polar Pca2₁ Hf0.5Zr0.5O2 containing Mn on 9.38% of cation sites together with compensating O-site vacancies on 4.69% of O sites, σ = 0, Zr15Hf14Mn3O61 SQS (one configuration), monodomain, direction 1 = longest axis, direction 3 = +P defined from the fluorite structure | PBEsol (remark: not checked against measurements) | 33 component of the piezoelectric stress tensor e -1.05 C/m² | 31 component of the piezoelectric stress tensor e -0.24 C/m² | 32 component of the piezoelectric stress tensor e -1.12 C/m² | 15 component of the piezoelectric stress tensor e 0.10 C/m² | 24 component of the piezoelectric stress tensor e 0.84 C/m²
wz-Al0.83Sc0.17N with a cation-site Lu concentration of 2.08%, no applied stress, one SQS realization with cell contents Al39Sc8LuN48, uniformly poled (one domain) | LDA (remark: not checked against measurements) | 33 component of the piezoelectric stress tensor e 2.14 C/m² | 31 component of the piezoelectric stress tensor e -0.73 C/m² | 15 component of the piezoelectric stress tensor e -0.33 C/m² | e31,f -1.81 C/m²
La/Ta co-substituted Pca2₁ HfO2 (La on 6.25% of cation sites, Ta on 6.25% of cation sites), (001)-oriented film, ε = -2% (biaxial), one Hf28La2Ta2O64 special quasirandom structure, monodomain, x1 along the long cell axis, x3 along P referenced to fluorite | PBEsol (remark: not checked against measurements) | 33 component of the piezoelectric stress tensor e -0.90 C/m² | 31 component of the piezoelectric stress tensor e -0.97 C/m² | 32 component of the piezoelectric stress tensor e -1.29 C/m² | 15 component of the piezoelectric stress tensor e -0.01 C/m² | 24 component of the piezoelectric stress tensor e 0.91 C/m²
wz-ZnO with a cation-site Be concentration of 8.33%, no applied stress, one SQS realization with cell contents Zn44Be4O48, uniformly poled (one domain) | HSE06 (remark: not checked against measurements) | 33 component of the piezoelectric stress tensor e 1.12 C/m² | 31 component of the piezoelectric stress tensor e -0.55 C/m² | 15 component of the piezoelectric stress tensor e -0.42 C/m² | e31,f -1.07 C/m²
Ce-alloyed polar Pca2₁ Hf0.5Zr0.5O2 with Ce on 6.25% of cation sites, σ = 0, Hf15Zr15Ce2O64 SQS (one configuration), monodomain, direction 1 = longest axis, direction 3 = +P defined from the fluorite structure | r2SCAN (remark: not checked against measurements) | 33 component of the piezoelectric stress tensor e -1.44 C/m² | 31 component of the piezoelectric stress tensor e -1.84 C/m² | 32 component of the piezoelectric stress tensor e -1.67 C/m² | 15 component of the piezoelectric stress tensor e -0.26 C/m² | 24 component of the piezoelectric stress tensor e 0.67 C/m²
polar orthorhombic (Pca21) HfO2 with Y on 6.25% of the cation sites and Nb on 6.25% of the cation sites, (001) film at +2% biaxial strain, one quasi-random Hf28Y2Nb2O64 cell, single domain, axis 1 the long one and 3 along the polarization as counted from fluorite | r2SCAN+rVV10 (remark: not checked against measurements) | 33 component of the piezoelectric stress tensor e -2.18 C/m² | 31 component of the piezoelectric stress tensor e -3.26 C/m² | 32 component of the piezoelectric stress tensor e -1.96 C/m² | 15 component of the piezoelectric stress tensor e -0.61 C/m² | 24 component of the piezoelectric stress tensor e 0.47 C/m²
polar Pca2₁ ZrO2 containing Cd on 6.25% of cation sites together with compensating O-site vacancies on 3.12% of O sites, σ = 0, Zr30Cd2O62 SQS (one configuration), monodomain, direction 1 = longest axis, direction 3 = +P defined from the fluorite structure | r2SCAN+rVV10 (remark: not checked against measurements) | 33 component of the piezoelectric stress tensor e -1.26 C/m² | 31 component of the piezoelectric stress tensor e -1.10 C/m² | 32 component of the piezoelectric stress tensor e -1.72 C/m² | 15 component of the piezoelectric stress tensor e -0.12 C/m² | 24 component of the piezoelectric stress tensor e 0.61 C/m²
wurtzite AlN with Zn on 4.17% of the cation sites and Ta on 2.08% of the cation sites, stress-free, one quasi-random Al45Zn2TaN48 cell, single domain | LDA (remark: not checked against measurements) | 33 component of the piezoelectric stress tensor e 1.70 C/m² | 31 component of the piezoelectric stress tensor e -0.66 C/m² | 15 component of the piezoelectric stress tensor e -0.36 C/m² | e31,f -1.22 C/m²
Y/Ta co-substituted Pca2₁ HfO2 (Y on 3.12% of cation sites, Ta on 3.12% of cation sites), σ = 0, Hf30YTaO64 SQS (one configuration), monodomain, direction 1 = longest axis, direction 3 = +P defined from the fluorite structure | LDA (remark: not checked against measurements) | 33 component of the piezoelectric stress tensor e -1.49 C/m² | 31 component of the piezoelectric stress tensor e -1.32 C/m² | 32 component of the piezoelectric stress tensor e -1.36 C/m² | 15 component of the piezoelectric stress tensor e -0.16 C/m² | 24 component of the piezoelectric stress tensor e 0.72 C/m²
wz-Al0.67Sc0.33N with a cation-site La concentration of 16.7%, (0001) film, biaxial strain ε = -1%, one Al24Sc16La8N48 quasirandom cell, no domain walls | LDA (remark: not checked against measurements) | 33 component of the piezoelectric stress tensor e 2.14 C/m² | 31 component of the piezoelectric stress tensor e -0.80 C/m² | 15 component of the piezoelectric stress tensor e -0.64 C/m² | e31,f -2.11 C/m²
wz-AlN with a cation-site Sc concentration of 25%, (0001) film, biaxial strain ε = +1%, one Al36Sc12N48 quasirandom cell, no domain walls | PBEsol (remark: not checked against measurements) | 33 component of the piezoelectric stress tensor e 2.72 C/m² | 31 component of the piezoelectric stress tensor e -0.73 C/m² | 15 component of the piezoelectric stress tensor e -0.21 C/m² | e31,f -2.46 C/m²
wurtzite AlN with 25% Ca and 25% Zr on the cation sublattice, no applied stress, one SQS realization with cell contents Al24Ca12Zr12N48, uniformly poled (one domain) | r2SCAN (remark: not checked against measurements) | 33 component of the piezoelectric stress tensor e 2.66 C/m² | 31 component of the piezoelectric stress tensor e -0.54 C/m² | 15 component of the piezoelectric stress tensor e -0.28 C/m² | e31,f -2.42 C/m²
polar orthorhombic (Pca2_1) ZrO2, Y on 6.25% of cation sites, Si on 3.12% of cation sites, compensating O vacancies on 1.56% of O sites, σ = 0, Zr29Y2SiO63 SQS (one configuration), monodomain, direction 1 = longest axis, direction 3 = +P defined from the fluorite structure | PBEsol (remark: not checked against measurements; functionals disagree widely) | 33 component of the piezoelectric stress tensor e -0.64 C/m²
wz-AlN with a cation-site In concentration of 25%, no applied stress, one SQS realization with cell contents Al36In12N48, uniformly poled (one domain) | r2SCAN (remark: not checked against measurements) | 33 component of the piezoelectric stress tensor e 1.30 C/m² | 31 component of the piezoelectric stress tensor e -0.58 C/m² | 15 component of the piezoelectric stress tensor e -0.35 C/m² | e31,f -0.97 C/m²
Mg/Hf co-substituted wurtzite-type AlN with cation fractions x_Mg = 12.5% and x_Hf = 12.5% and the dopants fully segregated to every second cation plane normal to [0001], unstrained single-domain Al36Mg6Hf6N48 supercell | HSE06 (remark: not checked against measurements) | 33 component of the piezoelectric stress tensor e 1.78 C/m² | 31 component of the piezoelectric stress tensor e -0.60 C/m² | 15 component of the piezoelectric stress tensor e -0.35 C/m² | e31,f -1.34 C/m²
wurtzite AlN with Sc on 33.3% of the cation sites, with the dopants confined to every second basal plane, stress-free, Al32Sc16N48 cell, single domain | PBEsol | 33 component of the piezoelectric stress tensor e 2.10 C/m² | 31 component of the piezoelectric stress tensor e -0.65 C/m² | 15 component of the piezoelectric stress tensor e -0.30 C/m² | e31,f -1.92 C/m²
polar Pca2₁ Hf0.5Zr0.5O2 containing Fe on 12.5% of cation sites together with compensating O-site vacancies on 3.12% of O sites, σ = 0, Hf14Zr14Fe4O62 SQS (one configuration), monodomain, direction 1 = longest axis, direction 3 = +P defined from the fluorite structure | PBEsol (remark: not checked against measurements) | 33 component of the piezoelectric stress tensor e -1.40 C/m² | 31 component of the piezoelectric stress tensor e -1.70 C/m² | 32 component of the piezoelectric stress tensor e -1.67 C/m² | 15 component of the piezoelectric stress tensor e -0.19 C/m² | 24 component of the piezoelectric stress tensor e 0.47 C/m²
V- and N-doped o-Hf0.5Zr0.5O2 (Pca2₁), V on 6.25% of cation sites and N on 3.12% of anion sites, σ = 0, Hf15Zr15V2O62N2 SQS (one configuration), monodomain, direction 1 = longest axis, direction 3 = +P defined from the fluorite structure | LDA (remark: not checked against measurements; functionals disagree widely) | 33 component of the piezoelectric stress tensor e -3.21 C/m²
Ga-doped wurtzite ZnO with Ga on 4.17% of cation sites and charge-compensating vacancies on 2.08% of cation sites, no applied stress, one SQS realization with cell contents Zn45Ga2O48, uniformly poled (one domain) | r2SCAN (remark: not checked against measurements) | 33 component of the piezoelectric stress tensor e 1.24 C/m² | 31 component of the piezoelectric stress tensor e -0.71 C/m² | 15 component of the piezoelectric stress tensor e -0.48 C/m² | e31,f -1.34 C/m²
wurtzite Al0.75Sc0.25N with La on 8.33% of the cation sites, (0001) film at -3% biaxial strain, one quasi-random Al32Sc12La4N48 cell, single domain | PBEsol (remark: not checked against measurements) | 33 component of the piezoelectric stress tensor e 1.81 C/m² | 31 component of the piezoelectric stress tensor e -0.75 C/m² | 15 component of the piezoelectric stress tensor e -0.69 C/m² | e31,f -1.61 C/m²
wurtzite GaN with Ca on 12.5% of the cation sites and Zr on 12.5% of the cation sites, stress-free, one quasi-random Ga36Ca6Zr6N48 cell, single domain | r2SCAN (remark: not checked against measurements) | 33 component of the piezoelectric stress tensor e 1.35 C/m² | 31 component of the piezoelectric stress tensor e -0.46 C/m² | 15 component of the piezoelectric stress tensor e -0.25 C/m² | e31,f -1.06 C/m²
wz-GaN with a cation-site B concentration of 16.7%, no applied stress, one SQS realization with cell contents Ga40B8N48, uniformly poled (one domain) | r2SCAN (remark: not checked against measurements; functionals disagree widely) | 33 component of the piezoelectric stress tensor e 0.03 C/m²
wz-AlN with a cation-site Sb concentration of 25%, no applied stress, one SQS realization with cell contents Al36Sb12N48, uniformly poled (one domain) | PBEsol (remark: not checked against measurements) | 33 component of the piezoelectric stress tensor e 0.17 C/m² | 31 component of the piezoelectric stress tensor e 0.24 C/m² | 15 component of the piezoelectric stress tensor e -0.21 C/m² | e31,f 0.18 C/m²
polar orthorhombic (Pca21) Hf0.5Zr0.5O2 with Ti on 12.5% of the cation sites, (111) film at 0% biaxial strain, one quasi-random Hf14Zr14Ti4O64 cell, single domain, axis 1 the long one and 3 along the polarization as counted from fluorite | r2SCAN+rVV10 (remark: not checked against measurements) | 33 component of the piezoelectric stress tensor e -2.26 C/m² | 31 component of the piezoelectric stress tensor e -3.51 C/m² | 32 component of the piezoelectric stress tensor e -2.58 C/m² | 15 component of the piezoelectric stress tensor e -0.54 C/m² | 24 component of the piezoelectric stress tensor e 0.68 C/m²
polar orthorhombic (Pca21) ZrO2 with Gd on 12.5% of the cation sites and Ta on 12.5% of the cation sites, stress-free, one quasi-random Zr24Gd4Ta4O64 cell, single domain, axis 1 the long one and 3 along the polarization as counted from fluorite | HSE06 (remark: not checked against measurements) | 33 component of the piezoelectric stress tensor e -2.28 C/m² | 31 component of the piezoelectric stress tensor e -3.45 C/m² | 32 component of the piezoelectric stress tensor e -2.38 C/m² | 15 component of the piezoelectric stress tensor e -0.51 C/m² | 24 component of the piezoelectric stress tensor e 0.62 C/m²
wurtzite Al0.67Sc0.33N with 8.33% Mg and 8.33% Ti on the cation sublattice, no applied stress, one SQS realization with cell contents Al24Sc16Ti4Mg4N48, uniformly poled (one domain) | PBEsol (remark: not checked against measurements; functionals disagree widely) | 33 component of the piezoelectric stress tensor e 4.18 C/m²
polar Pca2₁ Hf0.5Zr0.5O2 containing Tm on 18.8% of cation sites together with compensating O-site vacancies on 4.69% of O sites, σ = 0, Hf13Zr13Tm6O61 SQS (one configuration), monodomain, direction 1 = longest axis, direction 3 = +P defined from the fluorite structure | r2SCAN (remark: not checked against measurements; the polar phase is strongly distorted) | 33 component of the piezoelectric stress tensor e -0.37 C/m² | 31 component of the piezoelectric stress tensor e -0.06 C/m² | 32 component of the piezoelectric stress tensor e -0.66 C/m² | 15 component of the piezoelectric stress tensor e 0.19 C/m² | 24 component of the piezoelectric stress tensor e 0.76 C/m²
wurtzite GaN with Sr on 12.5% of the cation sites and Zr on 12.5% of the cation sites, stress-free, one quasi-random Ga36Sr6Zr6N48 cell, single domain | LDA (remark: not checked against measurements) | 33 component of the piezoelectric stress tensor e 1.06 C/m² | 31 component of the piezoelectric stress tensor e -0.51 C/m² | 15 component of the piezoelectric stress tensor e -0.33 C/m² | e31,f -0.96 C/m²
wz-Al0.75Sc0.25N with a cation-site Ga concentration of 33.3%, no applied stress, one SQS realization with cell contents Al20Ga16Sc12N48, uniformly poled (one domain) | r2SCAN (remark: not checked against measurements) | 33 component of the piezoelectric stress tensor e 1.76 C/m² | 31 component of the piezoelectric stress tensor e -0.60 C/m² | 15 component of the piezoelectric stress tensor e -0.26 C/m² | e31,f -1.40 C/m²
polar orthorhombic Hf0.5Zr0.5O2 (space group Pca2₁), (001)-oriented film, ε = +1% (biaxial), one Hf16Zr16O64 special quasirandom structure, monodomain, x1 along the long cell axis, x3 along P referenced to fluorite | r2SCAN+rVV10 (remark: not checked against measurements) | 33 component of the piezoelectric stress tensor e -1.83 C/m² | 31 component of the piezoelectric stress tensor e -2.16 C/m² | 32 component of the piezoelectric stress tensor e -1.75 C/m² | 15 component of the piezoelectric stress tensor e -0.38 C/m² | 24 component of the piezoelectric stress tensor e 0.61 C/m²
wurtzite AlN with 8.33% Sr and 8.33% Ti on the cation sublattice, no applied stress, one SQS realization with cell contents Al40Sr4Ti4N48, uniformly poled (one domain) | r2SCAN+rVV10 (remark: not checked against measurements) | 33 component of the piezoelectric stress tensor e 1.49 C/m² | 31 component of the piezoelectric stress tensor e -0.48 C/m² | 15 component of the piezoelectric stress tensor e -0.36 C/m² | e31,f -1.04 C/m²
wz-Al0.75Sc0.25N with a cation-site Ga concentration of 50%, no applied stress, one SQS realization with cell contents Ga24Sc12Al12N48, uniformly poled (one domain) | LDA (remark: not checked against measurements) | 33 component of the piezoelectric stress tensor e 1.79 C/m² | 31 component of the piezoelectric stress tensor e -0.62 C/m² | 15 component of the piezoelectric stress tensor e -0.31 C/m² | e31,f -1.49 C/m²